With HSE12, we obtain for the (010) monoclinic BiSn₅Se₆ surface (No. 12) (12.4 Å film) (remark: doubtful: it includes the strain energy of another functional's geometry) a surface energy of 0.17 J/m².